| crystal | symmetry | system | functional | remark | ΔE_sub [eV] |
|---|---|---|---|---|---|
| Cu₂OTi₄ | Fd3̄m | P substituting for O, 1 in 4 | GAM | doubtful: it includes the strain energy of another functional's geometry | 3.82 |